TiN(100) (clean surface), MoO2Cl2 adsorbed on a full inhibitor layer of benzenethiol (bound by PhSH → C6H5S* + ½ H2; 2.8 per nm²), 1.78 nm² cell | rev-vdW-DF2//r²SCAN+rVV10 (remark: not checked against measurements) | adsorption energy for molecular (undissociated) adsorption, negative if favourable -1.07 eV